With r²SCAN+rVV10, we obtain for adsorbed B$_{2}$H$_{6}$ on rutile TiO$_{2}$(110) after fluorination to 5.2 terminal plus 5.2 bridging F per nm² (coverage 0.87 per nm², intact) (remark: the surface is metastable, as it has a lower form; at best metastable, as a reacted form is lower in r2SCAN+rVV10) a deformation energy of the surface of 0.00 eV, an E(adsorbate in adsorbed geometry) − E(relaxed free adsorbate) of 0.00 eV, an interaction energy between the distorted adsorbate and distorted surface of -0.21 eV and a ΔE$_{c}$,nl on adsorption (nonlocal dispersion term) of -0.15 eV.